Simulation summary

Crystal	Space group	Functional	E_form [eV/atom]	experiment
GaCr3C2	P6_3/mmc, No. 194	DFT (r2SCAN)	-0.06	-
Pd4RbS2	Cmmm, No. 65	DFT (r2SCAN)	-0.52	-
TiSCl	Pmmn, No. 59	r2SCAN+D4	-1.79	-
CrAl2Li2SbO8	Cm, No. 8	r2SCAN+U	-2.61	-
Zn3Rh2Ba	P6/mmm, No. 191	DFT (r2SCAN)	-0.39	-
Cr8O21	P-1, No. 2	DFT (r2SCAN)	-1.83	formation enthalpy -4743.6 kJ/mol, or -1.6953 eV/atom (298 K)
Sn2NaP2	R-3m, No. 166	r2SCAN+rVV10	-0.30	-
MgSrB2O5	P2_1/c, No. 14	DFT (r2SCAN)	-2.95	-
MnCo3B4	Pm	DFT (r2SCAN)	-0.28	-
Rh3Rb2Te6	C2/m, No. 12	r2SCAN+rVV10	-0.63	-
Sc2SbTe	R-3m	DFT (r2SCAN)	-1.24	-
PtPb2O6	P4_2/mnm, No. 136	DFT (r2SCAN)	-0.85	-